According to MACE-MPA-0 (machine-learned potential), Ga2AlP3 (P3m1) (+1% biaxial strain in the (11-20) plane) has a volume per atom of 21 A^3/atom.
According to DFT (PBEsol), Nb₂Ti₂CN₃ (Cmmm) (-2.25% uniaxial strain along [001]) has a volume per atom of 10 A^3/atom.